We ran r2SCAN on tetragonal Nb5S4(120) surface (I4/m, tetragonal) (remark: perhaps lowered by a distortion) and found that its surface energy γ is 1.1 J m⁻².
We ran r2SCAN on tetragonal CdHf(001) surface (P4/mmm, tetragonal) and found that its surface energy γ is 0.9 J m⁻².
We ran r2SCAN on the (211) surface of Ti2FeCo3Sn2 (Pn-3m) and found that its surface energy γ is 2.1 J m⁻².
When the (100) surface of InBi (F-43m) is calculated with r2SCAN+rVV10, the surface energy γ is 0.5 J m⁻².
We ran r2SCAN on tetragonal WTa7Si16(001) surface (I4/mmm, tetragonal) and found that its surface energy γ is 2.0 J m⁻².
We ran r2SCAN on orthorhombic BeCo3Si2(151) surface (Cmmm, orthorhombic) and found that its surface energy γ is 2.2 J m⁻².
When tetragonal YTbSb2(001) surface (P4/mmm, tetragonal) is calculated with r2SCAN, the surface energy γ is 0.6 J m⁻².
We ran r2SCAN on trigonal LaNa3As2(01-12) surface (P-3m1, trigonal) and found that its surface energy γ is 0.5 J m⁻².
When the (2-1-12) surface of Cd3Si2I6F8 (P-3) is calculated with r2SCAN, the surface energy γ is 0.1 J m⁻².
We ran r2SCAN on triclinic WVAgO6(101) surface (P-1, triclinic) and found that its surface energy γ is 0.4 J m⁻².
When tetragonal ordered Hg0.25Cd0.75Te(102) surface (I-42m, tetragonal) is calculated with r2SCAN+rVV10, the surface energy γ is 0.3 J m⁻².
When orthorhombic Ti2LaBaO5N(010) surface (Pmc21, orthorhombic) is calculated with r2SCAN, the surface energy γ is 1.2 J m⁻².
We ran r2SCAN+rVV10 on monoclinic Pb2CaS3(10-1) surface (C2/m, monoclinic) and found that its surface energy γ is 0.4 J m⁻².
We ran r2SCAN+rVV10 on the (100) surface of cubic perovskite SrNbO3 (Pm-3m) and found that its surface energy γ is 1.5 J m⁻².
When triclinic ordered Ga0.5Al1.5Te3(100) surface (P1, triclinic) is calculated with r2SCAN+rVV10 (remark: may be polar), the surface energy γ is 0.6 J m⁻².
We ran r2SCAN+rVV10 on monoclinic TaTiN3(40-1) surface (C2/m, monoclinic) and found that its surface energy γ is 1.2 J m⁻².